We ran harmonic transition-state theory on RPBE//rev-vdW-DF2 on the reaction cyclo[C(CH2CH3)(O)CHCHCHCHCH]* → CH3CH2C(O)CHCHCHCHCH* on Mo(110) and found that its decadic logarithm of the forward rate coefficient in s⁻¹ at 200 °C is 8.1, its decadic logarithm of the forward rate coefficient in s⁻¹ at 300 °C is 9.0, its decadic logarithm of the forward rate coefficient in s⁻¹ at 400 °C is 9.6 and its log10 of the reverse rate constant in s⁻¹ at 300 °C is 3.8.
We ran harmonic transition-state theory on rev-vdW-DF2 on the loss of one H atom from adsorbed CH3C(O)2CHC(CH)O to the Ru(10-11) surface, leaving CH3C(O)2CHC(C)O* and H* (remark: this method missed its lab check on barriers) and found that its decadic logarithm of the forward rate coefficient in s⁻¹ at 200 °C is 9.7, its decadic logarithm of the forward rate coefficient in s⁻¹ at 300 °C is 10.3, its decadic logarithm of the forward rate coefficient in s⁻¹ at 400 °C is 10.8 and its base-10 logarithm of the per-site reverse rate constant in s⁻¹ at 300 °C and unit coverages is 4.7.
We ran harmonic transition-state theory on optB88-vdW//rev-vdW-DF2 on the surface reaction CF3CO(ads) → CF3(ads) + CO(ads) on Rh(111) at an initial CO coverage of 4.0 nm⁻² (periodic surface cell of 1.01 square nanometres) (remark: the same calculation in rev-vdW-DF2 missed its lab check on clean surfaces' barriers) and found that its decadic logarithm of the forward rate coefficient in s⁻¹ at 200 °C is -1.2, its decadic logarithm of the forward rate coefficient in s⁻¹ at 300 °C is 1.3, its decadic logarithm of the forward rate coefficient in s⁻¹ at 400 °C is 3.2 and its base-10 logarithm of the per-site reverse rate constant in s⁻¹ at 300 °C and unit coverages is -6.9.
When the reaction W(CH3)* + H* → W* + CH4* on W(110) is calculated with harmonic transition-state theory on optB88-vdW//rev-vdW-DF2 (remark: the same calculation in rev-vdW-DF2 missed its lab check on barriers; only an estimate, as no saddle converged), the log₁₀(k1/s⁻¹), forward step, per site with θ = 1 for each adsorbed reactant, T = 200 °C is 3.1, the log₁₀(k1/s⁻¹), forward step, per site with θ = 1 for each adsorbed reactant, T = 300 °C is 4.8, the log₁₀(k1/s⁻¹), forward step, per site with θ = 1 for each adsorbed reactant, T = 400 °C is 5.9 and the base-10 logarithm of the per-site reverse rate constant in s⁻¹ at 300 °C and unit coverages is 7.8.
When SiF3N(CH3)2* dissociation to N(CH3)2* + SiF3* on Si-terminated TiSi2 (C54) (111) is calculated with harmonic transition-state theory on r2SCAN+rVV10//rev-vdW-DF2 (remark: the same calculation in rev-vdW-DF2 missed its lab check on barriers; the barrier may be too low, as DFT didn't follow the whole path; DFT didn't follow the whole path), the decadic logarithm of the forward rate coefficient in s⁻¹ at 200 °C is 4.5, the decadic logarithm of the forward rate coefficient in s⁻¹ at 300 °C is 5.7, the decadic logarithm of the forward rate coefficient in s⁻¹ at 400 °C is 6.6, the base-10 logarithm of the per-site reverse rate constant in s⁻¹ at 300 °C and unit coverages is 4.0 and the log10 of the reaction probability per incident gas molecule at 300 °C is -6.9.
When the reaction H2* → 2 H* on Ir(111) precovered with 2.9 CH2CHCH2 per nm² (1.03 nm² cell) is calculated with harmonic transition-state theory on r2SCAN+rVV10//rev-vdW-DF2 (remark: the same calculation in rev-vdW-DF2 missed its lab check on clean surfaces' barriers; the saddle is mainly another motion than the bond's breaking), the decadic logarithm of the forward rate coefficient in s⁻¹ at 200 °C is 12.0, the decadic logarithm of the forward rate coefficient in s⁻¹ at 300 °C is 12.1, the decadic logarithm of the forward rate coefficient in s⁻¹ at 400 °C is 12.2, the base-10 logarithm of the per-site reverse rate constant in s⁻¹ at 300 °C and unit coverages is 3.2 and the log10 of the reactive sticking coefficient at 300 °C, neglecting site blocking by the layer is -0.6.
When the reaction CHC* → C2* + H* on Si-terminated tetragonal MoSi2(112) is calculated with harmonic transition-state theory on rev-vdW-DF2 (remark: this method missed its lab check on barriers), the decadic logarithm of the forward rate coefficient in s⁻¹ at 200 °C is -7.1, the decadic logarithm of the forward rate coefficient in s⁻¹ at 300 °C is -3.5, the decadic logarithm of the forward rate coefficient in s⁻¹ at 400 °C is -0.9 and the base-10 logarithm of the per-site reverse rate constant in s⁻¹ at 300 °C and unit coverages is 4.5.
We ran harmonic transition-state theory on RPBE//rev-vdW-DF2 on the reaction NiH(tmeda)Cl* + H* → Ni(tmeda)Cl* + H2* on Al/Ni-terminated NiAl(110) (tmeda: tetramethylethylenediamine) (remark: only an estimate, as no saddle converged; further bonds break past the saddle) and found that its log₁₀(k1/s⁻¹), forward step, per site with θ = 1 for each adsorbed reactant, T = 200 °C is 2.0, its log₁₀(k1/s⁻¹), forward step, per site with θ = 1 for each adsorbed reactant, T = 300 °C is 4.2, its log₁₀(k1/s⁻¹), forward step, per site with θ = 1 for each adsorbed reactant, T = 400 °C is 5.7 and its base-10 logarithm of the per-site reverse rate constant in s⁻¹ at 300 °C and unit coverages is 6.5.
We ran harmonic transition-state theory on r2SCAN+rVV10//rev-vdW-DF2 on H2(a) → 2 H(a), CoSi2(110), Co/Si termination (remark: the same calculation in rev-vdW-DF2 missed its lab check on barriers) and found that its decadic logarithm of the forward rate coefficient in s⁻¹ at 200 °C is 12.2, its decadic logarithm of the forward rate coefficient in s⁻¹ at 300 °C is 12.5, its decadic logarithm of the forward rate coefficient in s⁻¹ at 400 °C is 12.7, its base-10 logarithm of the per-site reverse rate constant in s⁻¹ at 300 °C and unit coverages is 10.1 and its log10 of the reaction probability per incident gas molecule at 300 °C is 0.0.
We ran harmonic transition-state theory on RPBE//rev-vdW-DF2 on the elementary step *AlH2(N(CH3)3) → *AlH2 + *N(CH3)3 on the (111) surface of copper and found that its decadic logarithm of the forward rate coefficient in s⁻¹ at 200 °C is 6.6, its decadic logarithm of the forward rate coefficient in s⁻¹ at 300 °C is 7.8, its decadic logarithm of the forward rate coefficient in s⁻¹ at 400 °C is 8.7 and its base-10 logarithm of the per-site reverse rate constant in s⁻¹ at 300 °C and unit coverages is 13.0.